- CoNi7SiGe7 (space group Cm), +2.25% biaxial strain in the (100) plane: PBEsol lattice parameter a 10.34 Å, b-axis lattice constant 6.921 Å, c lattice constant 5.887 Å, density 7.935 g/cm^3, average nearest-neighbour interatomic distance 2.322 Å, minimum first-shell distance around Ni 2.266 Å
- CdHgSe2 (space group Pmn21): PBE+D3(BJ) average volume per atom 29.0 Å^3/atom
- α-Ge3N4, -0.8% biaxial strain in the (0001) plane: PBE mean in-plane stress σ_∥ (positive = tensile) -2.770 GPa
- HfZrO4, 2D form, +1% uniaxial strain in its plane, at right angles to a shortest lattice vector: PBE computed electronic band gap 4.50 eV
- TaNbP2 (space group Imm2), +1.5% shear strain between [010] and [100]: WC strain energy 2.222 meV atom⁻¹, shear stress component 3.036 GPa
- Nb2SiAs (space group P63/mmc): MACE-MPA-0 (machine-learned potential) (remark: without LO-TO splitting) highest optical phonon frequency at Γ 359 cm-1
- PbGeSi2O8 (space group P3m1): PBE average volume per atom 21.6 Å^3/atom
- ZnCdCu2F8 (space group Cmme): r²SCANh (remark: doubtful: it includes the strain energy of another functional's geometry) relative energy E_rel (reference: I422 ordering) -2.085 meV atom⁻¹
- Ga2AlAs3 (space group Cm): MS2 hole effective mass (harmonic mean over directions) 0.167 m_0
- K5AgS3 (space group P-62m): PBE lattice parameter a 8.577 Å, c lattice constant 4.736 Å, density 2.199 g/cm^3, average nearest-neighbour interatomic distance 2.900 Å, minimum first-shell distance around S 2.526 Å, first-shell S bond distance (max.) 2.526 Å
- SrMg2Al (space group P4/mmm): PBEsol+D3 density of states within about 0.2 eV of the Fermi energy 0.633 states/eV per atom
- GeSi5C6 (space group P31m), -0.5% biaxial strain in the (10-10) plane: LDA average volume per atom 10.2 Å^3/atom
- TiSiO4 (space group P-3m1), at 8 GPa: PBE computed electronic band gap 3.39 eV
- Sn2SiGeO8 (space group Pmmm), -1% biaxial strain in the (001) plane: PBEsol electron band mass 0.24 m_0
- PdPtNi2 (space group Pmm2): PBEsol density 13.61 g/cm^3, average nearest-neighbour interatomic distance 2.559 Å, lattice parameter a 2.682 Å, b-axis lattice constant 4.292 Å, c lattice constant 4.440 Å, average distance from the Pd site to its 12 nearest neighbors 2.631 Å
- SiGe (space group P-6m2): GW (G₀W₀@PBEsol) computed electronic band gap 0.61 eV [experiment: Si0.5Ge0.5 (alloy, amorphous): optical gap 1.43 eV (film, hydrogenated a-Si,Ge:H, about 50 at.% Ge, magnetron sputtered, Tauc plot)]